Simulation summary

Sb2(PO4)3 (R-3) was studied in DFT (r2SCAN) (remark: may be too low, without LO-TO splitting), where its high-frequency edge of the phonon DOS equals 1206 1/cm. Li2NiW2O8 (P-1) was studied in r2SCAN+U, where its high-frequency edge of the phonon DOS equals 963 1/cm, its frequency of the uppermost LO branch as q → 0 equals 961 1/cm, its first moment of the normalized phonon density of states equals 399 1/cm, its Debye temperature from the mean phonon frequency equals 766 K, its largest gap in the phonon spectrum equals 15 1/cm and its zero-point energy correction equals 74.2 meV/atom. chlorosodalite (Al3ClNa4O12Si3) was studied in DFT (r2SCAN), where its high-frequency edge of the phonon DOS equals 1081 1/cm, its first moment of the normalized phonon density of states equals 448 1/cm, its Debye temperature from the mean phonon frequency equals 859 K, its largest gap in the phonon spectrum equals 184 1/cm, its zero-point energy correction equals 83.2 meV/atom and its constant-volume specific heat capacity at 298 K equals 0.811 J g⁻¹ K⁻¹. CrF6Ti (#2) was studied in r2SCAN+U, where its high-frequency edge of the phonon DOS equals 697 1/cm, its frequency of the uppermost LO branch as q → 0 equals 697 1/cm, its first moment of the normalized phonon density of states equals 311 1/cm, its Debye temperature from the mean phonon frequency equals 598 K, its largest gap in the phonon spectrum equals 22 1/cm and its zero-point energy correction equals 57.9 meV/atom. TlPO3 (thallium metaphosphate) (#14) was studied in DFT (r2SCAN), where its high-frequency edge of the phonon DOS equals 1296 1/cm, its frequency of the uppermost LO branch as q → 0 equals 1295 1/cm, its first moment of the normalized phonon density of states equals 429 1/cm, its Debye temperature from the mean phonon frequency equals 823 K, its largest gap in the phonon spectrum equals 92 1/cm and its zero-point energy correction equals 79.8 meV/atom. CuGe4O12Y2 (#2) was studied in DFT (r2SCAN), where its high-frequency edge of the phonon DOS equals 904 1/cm, its frequency of the uppermost LO branch as q → 0 equals 901 1/cm, its first moment of the normalized phonon density of states equals 388 1/cm, its Debye temperature from the mean phonon frequency equals 745 K, its largest gap in the phonon spectrum equals 157 1/cm and its zero-point energy correction equals 72.2 meV/atom. Within r2SCAN+rVV10, BrPoSc (#59) is found to have a high-frequency edge of the phonon DOS of 265 1/cm, a frequency of the uppermost LO branch as q → 0 of 261 1/cm, a first moment of the normalized phonon density of states of 119 1/cm, a Debye temperature from the mean phonon frequency of 228 K, a largest gap in the phonon spectrum of 25 1/cm and a zero-point energy correction of 22.1 meV/atom. ordered Ga0.5Al0.5P (#160) was studied in DFT (r2SCAN), where its high-frequency edge of the phonon DOS equals 475 1/cm, its frequency of the uppermost LO branch as q → 0 equals 475 1/cm, its first moment of the normalized phonon density of states equals 280 1/cm, its Debye temperature from the mean phonon frequency equals 537 K, its largest gap in the phonon spectrum equals 0 1/cm and its zero-point energy correction equals 52.0 meV/atom. GeY (#62) was studied in DFT (r2SCAN), where its high-frequency edge of the phonon DOS equals 207 1/cm, its first moment of the normalized phonon density of states equals 148 1/cm, its Debye temperature from the mean phonon frequency equals 284 K, its largest gap in the phonon spectrum equals 0 1/cm, its zero-point energy correction equals 27.6 meV/atom and its constant-volume specific heat capacity at 298 K equals 0.295 J g⁻¹ K⁻¹. Within r2SCAN+U, monoclinic CuMnO2 is found to have a high-frequency edge of the phonon DOS of 710 1/cm, a frequency of the uppermost LO branch as q → 0 of 705 1/cm, a first moment of the normalized phonon density of states of 339 1/cm, a Debye temperature from the mean phonon frequency of 650 K, a largest gap in the phonon spectrum of 0 1/cm and a zero-point energy correction of 63.0 meV/atom. Within r2SCAN+U, Fe2TiO5 (ferric titanate) (#15) is found to have a high-frequency edge of the phonon DOS of 766 1/cm, a first moment of the normalized phonon density of states of 369 1/cm, a Debye temperature from the mean phonon frequency of 707 K, a largest gap in the phonon spectrum of 0 1/cm, a zero-point energy correction of 68.6 meV/atom and a constant-volume specific heat capacity at 298 K of 0.632 J g⁻¹ K⁻¹. ZnNiPtO4 (Imma) was studied in r2SCAN+U, where its high-frequency edge of the phonon DOS equals 660 1/cm, its frequency of the uppermost LO branch as q → 0 equals 658 1/cm, its first moment of the normalized phonon density of states equals 370 1/cm, its Debye temperature from the mean phonon frequency equals 711 K, its largest gap in the phonon spectrum equals 0 1/cm and its zero-point energy correction equals 68.9 meV/atom.